formula & method & length of the Al-H bond to the dissociating ligand before dissociation [angstrom] & total Wiberg-Mayer bond order to the leaving ligand & relaxed stretching force constant of the bond being broken [N/m] & net charge on the dissociating ligand in the undissociated reactant from Bader analysis [e] & electronic dissociation energy to frozen fragments [kJ mol⁻¹] \\
\hline
gas-phase reaction AlH2(OH) → AlH(OH) + H & PBE0-D3(BJ) & 1.583 & 0.89 & 212 & -0.74 & 347 \\
gas-phase reaction AlH2(NEtMe) → AlH(NEtMe) + H & PBE0-D3(BJ) & 1.583 & 0.92 & 212 & -0.74 & 353 \\